First-principles data

Calculations on a surface Mo atom (bonded to 2 O, H and 10 Mo; 1.1 Å below the adsorbate-free surface's top heavy atom) beside reacted GeH4 (split into GeH3 (on Mo) and H (on Mo)) on half-monolayer (2×1) phase of O in triply coordinated sites on Mo(110) (adsorbate coverage of 0.89 per nm²) with PBEsol ΔSCF on r²SCAN+rVV10 geometries (remark: its lab check passed, but had no case like this; other products may be lower) yield a core-level Mo 3d5/2 binding energy (from the Fermi level, calibrated to one measured line) of 228.24 eV and a core-level Mo 3d5/2 binding-energy shift (relative to the substrate's own line) of 0.34 eV.